First-principles data

When ordered BePbAs$_{1.5}$P$_{0.5}$ in R3m, rhombohedral is calculated with DFT (r2SCAN), the V/N is 23.0 Å^3/atom.

We ran revTPSS on substitutional molybdenum on the tantalum site in Ta1 W4 Y1 in F$\bar{4}$3m, cubic (sublattice concentration 1/4) (remark: doubtful: it includes the strain energy of another functional's geometry) and found that its substitution energy is 0.86 eV.

When the (001) surface plane of FeSi-type RhSn (film thickness 5.1 Å) is calculated with DFT (r2SCAN), the vacuum work function is 4.41 eV.

We ran optB88-vdW on a two-dimensional crystal of Pt1 Se2 Te2 Ti1 in Pm, monoclinic (1L) (remark: doubtful) and found that its vacuum work function is 4.35 eV.

When C1 Ge3 in P3m1, trigonal is calculated with DFT (PBE), the electronic DOS in a window of about ±0.2 eV centered on the Fermi energy is 0.211 states/eV per atom and the average Fermi velocity is 4.300 10⁵ m/s.

We ran LDA (VWN) on the (110) surface plane of CsCl-type LiAg in Pm$\bar{3}$m, cubic (film thickness 13.2 Å) (remark: doubtful) and found that its electronic DOS in a window of about ±0.2 eV centered on the Fermi energy is 0.312 states/eV per atom.

We ran DFT (r2SCAN) on substitutional molybdenum on the titanium site in C2 Nb1 Ti1 in R$\bar{3}$m, rhombohedral (sublattice concentration 1/7) and found that its unit-cell parameter a is 3.121 Å, its c is 15.25 Å, its average of the 6 shortest interatomic distances from the doping site is 2.202 Å and its lattice volume change on a per-atom basis is 0.015 %.

Experimentally, SrTiO3 (Pm-3m) has a band gap of 3.2 eV (bulk). When cubic SrTiO3 in Pm-3m is calculated with GW (G0W0@PBE), the calculated energy gap is 3.27 eV.

When Cu3Au-type AuAg$_{3}$ is calculated with PBEsol+D3(BJ), the electronic DOS in a window of about ±0.2 eV centered on the Fermi energy is 0.262 states/eV per atom.

We ran DFT (PBE) on ordered In$_{0.25}$Ga$_{0.75}$As in Cm, monoclinic and found that its formation energy per atom is -0.29 eV atom⁻¹.

We ran DFT (PBEsol) on substitutional tellurium on the iodine site (11-fold site) in Fe2P-type barium diiodide (dopant: Te, 16.7%) and found that its net spin magnetisation per cell is 1 Bohr magnetons.

When a neutral silicon vacancy (5-fold site) in Ba1 In4 Si3 in P4/mmm, tetragonal (supercell of 32 atoms) is calculated with DFT (PBE), the average outward movement of the atoms coordinating the defect site is 0.165 Å and the max. displacement of host atoms is 0.165 Å.